Calculated properties

Within LDA, a 4-layer stack of BN in Ab Ba Ac Ca stacking (stacking written from the bottom layer up, anion sites capitalized) (remark: not checked against measurements; the LDA lacks long-range dispersion) is found to have an interlayer E_bind (per interface) of 10.11 meV/Å^2.
Within LDA, 3L WSe₂/MoSe₂/WSe₂ (AbA BcB CbC, bottom → top) (stacking listed bottom to top, anions in uppercase, layers strained to a common in-plane lattice constant) (remark: not checked against measurements; the LDA lacks long-range dispersion) is found to have an interlayer E_bind (per interface) of 13.26 meV/Å^2.